Simulation summary

formula & system & theory & nearest-neighbour distance from adsorbate Ru to surface Ru [Å] & d$_{min}$(N–Ru), adsorbate N to surface Ru [Å] & d$_{min}$(C–Ru), adsorbate C to surface Ru [Å] & Ru–N bond length in the adsorbate [Å] & max. C-N bond length (adsorbate) [Å] & C–C bond length in the adsorbate [Å] \\
\hline
Ru(Me-amd)(CO)2 adsorbed on Ru(10-11) & Me-amd: N,N'-dimethylacetamidinate & rev-vdW-DF2 & 2.59 & 2.04 & 2.01 & 2.12 & 1.48 & 1.51 \\